## adsorbate-free α-Al2O3(0001), ligand transfer O* + CF4 → O-CF3* + F*, which hands F to a top Al atom (originally bonded to 3 O), 1.37 nm² cell
r2SCAN+rVV10 results
Bader charge of the reacting O atom at the transition state: -1.62 e
Bader charge of the reacting Al atom at the transition state: 2.59 e
Bader charge of the reacting C atom at the transition state: 2.62 e
Bader charge of the reacting F atom at the transition state: -0.86 e

## a-In–Ga–Zn–O with cation ratio In:Ga:Zn = 4:2:3, O atom (bonded to 2 In and 1 Ga; 3.27 Å from the defect) at an O vacancy (charge +2; the missing O was bonded to 2 In and 1 Ga; nearest metals In at 2.3 Å, In at 2.3 Å, Ga at 2.4 Å, Zn at 2.6 Å and Zn at 3.4 Å)
r²SCAN results
remark: not checked against measurements; a learned potential made the glass; without the cell's charged background, about 0.2 eV higher per unit of positive charge; with the core hole its sign may differ
initial-state O 1s binding-energy shift (relative to its element's mean in the defect-free film): 0.03 eV
initial-state O 1s binding-energy shift (relative to the same atom without the defect): 0.38 eV

## first-order saddle point along the gas-phase silylation pathway from Al(C2H5)3 + SiH4 to Al(C2H5)2(SiH3) + C2H6, singlet path
ωB97X-D3(BJ) results
magnitude of the imaginary frequency: 1369 cm-1
Al-H distance (additional bond between the two reactants): 1.66 Å
Al-H Mayer bond order (additional bond between the two reactants): 0.28
total Hirshfeld charge on the first reactant's atoms: 0.03 e

## amorphous In-Ga-Zn oxide (In:Ga:Zn = 1:1:2), O atom (bonded to 1 Ga and 2 Zn; 3.88 Å from the defect) at an O vacancy (charge +2; the missing O was bonded to 2 In and 2 Zn; nearest metals Zn at 2.0 Å, In at 2.4 Å, In at 2.4 Å, Zn at 3.0 Å and Ga at 3.4 Å)
LAK on r2SCAN geometries results
remark: such values missed their lab check; a learned potential made the glass; includes a lasting rearrangement of the glass
quadrupole coupling C_Q of ¹⁷O: 4.52 MHz

## iPrOH adsorbed on dried amorphous SiO2, with strained, exposed Si and 1.4 free OH per nm², coverage 0.69 per nm², reacted: split into C3H7O (on Si) and H (on O), 1 O-H bond opened
RPBE-D3//r2SCAN+rVV10 results
remark: the same calculation in r2SCAN+rVV10 missed its lab check; one small patch, and a learned potential made the glass; the surface is metastable, as it has a lower form; other products may be lower
reactive adsorption energy from the gas (negative if exothermic): -2.21 eV

## SiHCl2 adsorbed on Ni/Si-terminated NiSi(111) precovered with 2.6 Si per nm², 1.16 nm² cell
RPBE//rev-vdW-DF2 results
remark: the same calculation in rev-vdW-DF2 missed its lab check on clean surfaces
formation energy (against HCl(g), SiH4(g) and H2(g)): -1.67 eV
change in adsorption energy from the clean surface (positive if weaker): 0.23 eV

## C dangling bond back-bonded to three Si atoms near the SiO2/4H-SiC(11-20) interface, 0.8 Å into the 4H-SiC from interface 2, total charge 0, reaction: C• + H2 → C-H + H
RPBE results
remark: one path at one site in one model; the same calculation in HSE06 missed its lab check
energy of the initial state relative to the neutral dangling bond alone and H2 in the gas: 0.35 eV
energy of the transition state relative to the neutral dangling bond alone and H2 in the gas: 1.24 eV
energy of the final state relative to the neutral dangling bond alone and H2 in the gas: 0.72 eV
reaction energy from separated reactants to separated products: 0.48 eV

## ZrF4⁻ formation through loss of neutral CO in DEA to gaseous ZrF4(CO)
B2GP-PLYP-D3(BJ)//ωB97X-D3(BJ) results
remark: not checked against measurements
thermochemical threshold energy at 0 K: -0.24 eV

## wurtzite-type AlN with yttrium substituted on 8.33% of the cation sites, (0001) film at +1% biaxial strain, one quasi-random Al44Y4N48 cell, single domain
r2SCAN+rVV10 results
remark: not checked against measurements
elastic constant C11: 344 GPa
elastic constant C12: 130 GPa
elastic constant C13: 113 GPa
elastic constant C33: 306 GPa
elastic constant C44: 114 GPa

## gas-phase dissociative electron attachment e⁻ + AlH(OMe) → Al(OMe) + H⁻
CCSD(T)//ωB97X-D3(BJ) results
remark: not checked against measurements
thermochemical threshold energy at 0 K: 0.69 eV

## a Si dangling bond (backed by three Si) near the interface of HfO2 on Si(001), 0.7 Å into the Si from interface 2, the lower (001) face of Si against HfO2
HISS results
remark: one site in one model; the same calculation in HSE06 failed its lab check
transition level above valence band of Si (+1/0): 0.03 eV
transition level above valence band of Si (0/-1): 0.30 eV

## WOCl4 + SiH(CH3)3 → WH(O)Cl3 + SiCl(CH3)3 (gas-phase ligand exchange)
ωB97X-D3(BJ) results
W-H distance (new bond in the first product): 1.69 Å
W-H Mayer bond order (new bond in the first product): 0.91
Hirshfeld charge on the W in the first product: 0.64 e
Si-Cl distance (new bond in the second product): 2.08 Å
Si-Cl Mayer bond order (new bond in the second product): 1.09
Hirshfeld charge on the Si in the second product: 0.39 e